First-principles data

An ordered monolayer of the phosphonic acid C10H6F17O3P (R-PO(OH)2 → RPO3H* + ½ H2, R = 1H,1H,2H,2H-perfluorodecyl) on bare WC(0001), ending in W was studied in r²SCAN+rVV10 on rev-vdW-DF2 geometries (remark: not checked against measurements; a small difference, which magnifies errors), where its differential reaction energy per molecule from 2.28 to 2.73 molecules/nm² (negative = favorable) equals -3.6 eV and its differential reaction energy per molecule from 2.73 to 3.42 molecules/nm² (negative = favorable) equals -4.4 eV. Nb_Ga in GaN (gallium(III) nitride) (charge +1, 1 unpaired electron) was studied in HSE06 (partly with r²SCAN force constants) + T-matrix (remark: not checked against measurements; the defect's scattering is probably a little low; a charged defect's resonance can depend on the cell's size; leaves out scattering by the defect's spin or reorientation; from a small supercell, whose images affect the defect strongly), where its lowest resonance frequency of phonon scattering from scattering phase shifts, sharp and broad resonances alike equals 2.3 THz. Within HSE06, B_Si–K_i in alpha-quartz silicon dioxide in P3_221 (charge +1, spin 1/2, about C1 symmetry, nucleus: O with 2 Si at 1.60 to 1.62 Å, 2.48 Å from the atom with the most spin) is found to have a ¹⁷O principal hyperfine coupling constant (smallest in magnitude) of -2.83 MHz, an intermediate-magnitude principal value of the ¹⁷O hyperfine tensor of -2.99 MHz, a principal component of A(¹⁷O) with the largest absolute value of -35.9 MHz and a core correction A1c to the ¹⁷O Fermi-contact hyperfine coupling of 8.77 MHz. Within harmonic transition-state theory on optB88-vdW//rev-vdW-DF2, HCl* → Cl* + H* on CoSi2(111), Si termination, N precoverage 5.4 nm⁻² (1.12 nm² cell) (remark: the same calculation in rev-vdW-DF2 missed its lab check on clean surfaces' barriers; the surface itself rearranges; the layer rearranges into a lower form than its reference; counts from the reactant's rearranged layer; may include a further rebuilding of the surface; the layer is metastable) is found to have a log10 kb (s⁻¹ per site, unit coverages) at 300 °C of 3.2.